The recoil ejection of SiCl3 from the surface of Si(111) surface capped with one H per outermost atom and then modified by adding HCl at an areal density of 5.2 nm⁻² (one run with SiCl₃ recoiling as a unit at an initial 6.102 eV along the outward normal, bound to the surface by 1 Si–Si bond, its Si starting 1.72 Å below the uppermost atom, 1.15 nm² supercell at 0 K) was studied in r²SCAN molecular dynamics, where its kinetic energy of the SiCl₃ centre-of-mass motion normal to the surface after 18.39 fs equals 5.69 eV, its kinetic energy of the SiCl₃ centre-of-mass motion normal to the surface after 35.99 fs equals 4.91 eV, its kinetic energy of the SiCl₃ centre-of-mass motion normal to the surface after 55.79 fs equals 3.99 eV, its kinetic energy of the SiCl₃ centre-of-mass motion normal to the surface after 77.79 fs equals 3.03 eV, its kinetic energy of the SiCl₃ centre-of-mass motion normal to the surface after 104.19 fs equals 2.06 eV and its kinetic energy of the SiCl₃ centre-of-mass motion normal to the surface after 137.19 fs equals 1.14 eV.